monoclinic B4 Ba5 F2 O10 (space group C2/c) was studied in DFT (r2SCAN), where its bulk over shear modulus equals 2.65, its longitudinal sound speed equals 4.60 km/s, its transverse sound speed equals 2.31 km/s, its mean sound speed equals 2.59 km/s, its Debye temperature equals 312 K and its minimum lattice thermal conductivity equals 0.84 W/(m K).
Within DFT (r2SCAN), hexagonal Al5 Rh2 (space group P6$_3$/mmc) is found to have a volume of 15.1 Å³ per atom.
triclinic As1 O3 Sr1 (space group P1) was studied in DFT (r2SCAN), where its bulk modulus equals 56 GPa.
Within r2SCAN+rVV10, K5EuTaP4 (space group Cc) is found to have a mean electron effective mass of 4.10 electron masses.
Within r2SCAN+rVV10, orthorhombic Br5 Cs1 Tl4 (space group Immm) is found to have a nearest neighbours (Tl–Br) of 3.26 Å and a nearest neighbours (Cs–Br) of 3.37 Å.
Within r2SCAN+rVV10, monoclinic Cl1 O4 Ru1 Tl1 (space group C2/m) is found to have an energy above hull of 141 meV/atom, a cohesive energy of 3.91 eV/atom, a density of 5.09 g/cm³ and a formation energy with spin-orbit coupling of -0.781 eV/atom.
Tl2InGaBr4 (space group P2/m) was studied in r2SCAN+rVV10, where its mean Bader charge (Tl) equals 0.66 e, its mean Bader charge (In) equals 0.72 e, its mean Bader charge (Ga) equals 0.68 e and its mean Bader charge (Br) equals -0.68 e.
When RbH2PO4 (tetragonal, I-42d) is measured, the density is 2.8 g/cm³ (single crystal, 298 K). monoclinic RbH$_2$PO$_4$ (space group P2$_1$/m) was studied in DFT (r2SCAN), where its energy above hull equals 12 meV/atom, its cohesive energy equals 4.47 eV/atom and its density equals 2.89 g/cm³.
trigonal Cr1 F6 Hg1 Tl1 (space group P312) was studied in r2SCAN+U, where its hole mass (in the ab plane) equals 11 m_e and its hole mass (along c) equals 8.1 m_e.
Within r2SCAN shifted to the HSE06 gap, NaSm3GeS7 (space group P63) is found to have a refractive index at long wavelengths of 2.52, an electronic permittivity of 6.34, a refractive index at 589 nm of 2.66, a birefringence at long wavelengths of 0.022, a birefringence at 589 nm of 0.024 and a Abbe number of 14.
orthorhombic Ga3 Zn2 Zr1 (space group Cmmm) was studied in DFT (r2SCAN), where its colour CIELAB (L*) equals 84, its colour CIELAB (a*) equals -2, its colour CIELAB (b*) equals 0.00 and its colour CIELAB (C*) equals 2.
Within DFT (r2SCAN), Hf2AsPS2 (space group Imm2) is found to have a field gradient Vzz (Hf) of -6.46 ×10²¹ V/m², a field gradient's asymmetry (Hf) of 0.76, a quadrupole coupling size (Hf) of 526 MHz, a highest NQR line (Hf) of 106 MHz, a field gradient Vzz (As) of 19.0 ×10²¹ V/m² and a field gradient's asymmetry (As) of 0.60.
La2MgAg3 (space group P-3m1) was studied in DFT (r2SCAN), where its resistivity times mean free path along worst axis equals 25.7 ×10⁻¹⁶ Ω m².
Sb-121 Moessbauer spectrometry of orthorhombic Ir2 Sb2 V1 Y1 (space group Pmn2$_1$) was studied in DFT (r2SCAN), where its mean isomer shift against InSb equals 2.34 mm/s.
BaCoGe2 (space group Cmcm) was studied in DFT (r2SCAN), where its nearest neighbours (Co–Ge) equals 2.45 Å and its nearest neighbours (Ba–Ge) equals 3.32 Å.
Within DFT (r2SCAN), monoclinic EuAt$_2$·2H$_2$O (space group C2/c) is found to have a mean electron effective mass of 0.22 electron masses.
Within r2SCAN+U, monoclinic Ca2 La1 Mo1 O6 (space group P2$_1$/c) is found to have an electron density of states mass of 0.90 m_e, an effective density of conduction states at 300 K of 2.1e+19 per cm³, a distance to the next conduction band of its spin of 0.05 eV, a distance to the conduction bottom of the other spin of 0.56 eV, a hole mass of 2.7 m_e and a hole density of states mass of 1.7 m_e.
tetragonal Al8 Mn4 U1 (space group I4/mmm) was studied in DFT (r2SCAN), where its magnetisation equals 0.46 T and its spin polarisation at Fermi level equals -36 %.
Within r2SCAN+rVV10, Ba2CaTe2 (space group P4/mbm) is found to have a mean Bader charge (Ba) of 1.21 e, a mean Bader charge (Ca) of 0.59 e and a mean Bader charge (Te) of -1.51 e.
Within DFT (r2SCAN), monoclinic Fe3 Pd1 Sb8 (space group P2/m) is found to have a largest spin moment within a sphere of 2.02 μB.
Within r2SCAN+U, Sr2CoO4 (space group I4/mmm) is found to have a wavelength (dip in reflectance) of 660 nm and a reflectance (dip in reflectance) of 23 %.
tetragonal Br5 Ca1 Rb2 Tl1 (space group P4/mmm) was studied in r2SCAN shifted to the HSE06 gap + spin-orbit coupling, where its refractive index at long wavelengths equals 1.74, its electronic permittivity equals 3.03, its refractive index at 589 nm equals 1.79, its birefringence at long wavelengths equals 0.043, its birefringence at 589 nm equals 0.043 and its Abbe number equals 20.
Within DFT (r2SCAN), monoclinic Ce2 N6 Sr3 Zr1 (space group C2/m) is found to have a mean Bader charge (Sr) of 1.42 e, a mean Bader charge (Ce) of 1.99 e, a mean Bader charge (Zr) of 2.30 e and a mean Bader charge (N) of -1.76 e.
monoclinic Br1 S4 V1 (space group C2/c) was studied in r2SCAN+rVV10, where its nearest neighbours (S–S) equals 2.05 Å, its nearest neighbours (V–S) equals 2.37 Å and its nearest neighbours (Br–Br) equals 3.00 Å.